Computed values

Crystal  Symmetry  System  Method  Remark  Result
AuCuO4F2  C2  freestanding sheet, 1-layer  PBE+D3(BJ)  -  ⟨dNN⟩ 1.631 angstrom; thickness d from the bottommost to the topmost atom 2.129 angstrom; lattice parameter a 3.801 angstrom; b 6.676 angstrom
Ca3Hg2  -  (100)-oriented film, ≈8 Å thick, Hg → Mg substitution at the outermost Hg sites  PBEsol  -  ⟨dNN⟩ 3.149 angstrom; thickness d from the bottommost to the topmost atom 6.703 angstrom; separation between a replacement atom and the closest atom in the rest of the thin film 3.144 angstrom
orthorhombic germanium monoselenide  -  freestanding sheet, 1-layer  rev-vdW-DF2  -  ⟨dNN⟩ 2.542 angstrom; thickness d from the bottommost to the topmost atom 2.589 angstrom; lattice parameter a 3.958 angstrom; b 4.242 angstrom
ordered Mg0.2Hg0.8Te  I-4m2  (100) surface plane, thickness t = 9.2 Å  PBEsol  -  ⟨dNN⟩ 2.764 angstrom; separation of the film's two opposite outermost atomic planes 7.501 angstrom; closest atom–atom distance 2.748 angstrom
MnCo  P-6m2  (11-20) surface plane, thickness t = 8.5 Å  PBEsol  doubtful  ⟨dNN⟩ 2.333 angstrom; separation of the film's two opposite outermost atomic planes 7.122 angstrom; closest atom–atom distance 2.277 angstrom
TaNbO5  Pmn21  (100) surface plane, thickness t = 5.8 Å  PBEsol  -  ⟨dNN⟩ 1.865 angstrom; separation of the film's two opposite outermost atomic planes 5.147 angstrom; closest atom–atom distance 1.806 angstrom
titanium monosilicide  Cmmm  (010) surface plane, thickness t = 6.1 Å  LDA  -  ⟨dNN⟩ 2.601 angstrom; separation of the film's two opposite outermost atomic planes 4.069 angstrom; closest atom–atom distance 2.600 angstrom
ordered Sc0.8Al0.2N  Immm  (010) surface plane, thickness t = 6.7 Å  r²SCAN  -  ⟨dNN⟩ 2.160 angstrom; separation of the film's two opposite outermost atomic planes 4.459 angstrom; closest atom–atom distance 2.029 angstrom
PtAu5  C2/m  (100) surface plane, thickness t = 7.1 Å  PBE  -  ⟨dNN⟩ 2.889 angstrom; separation of the film's two opposite outermost atomic planes 4.790 angstrom; closest atom–atom distance 2.881 angstrom
In2AlP2Sb  Imm2  (010) surface plane, thickness t = 10.7 Å  r²SCAN  -  ⟨dNN⟩ 2.524 angstrom; separation of the film's two opposite outermost atomic planes 9.263 angstrom; closest atom–atom distance 2.392 angstrom
CsCl-type MgRh  Pm-3m  (110) surface, 13.1 Å film  PBEsol  -  ⟨dNN⟩ 2.648 angstrom; separation of the film's two opposite outermost atomic planes 11.21 angstrom; closest atom–atom distance 2.600 angstrom
copper  Fm-3m  (001) surface plane, thickness t = 7.2 Å  PBE  -  ⟨dNN⟩ 2.535 angstrom; separation of the film's two opposite outermost atomic planes 5.371 angstrom; closest atom–atom distance 2.535 angstrom